Crystal	Symmetry	Theory	Formation energy [eV/atom]
MoTi4Zr	P-3m1	r2SCAN	0.06
Cu6GeAs	Fm-3m	r2SCAN	0.04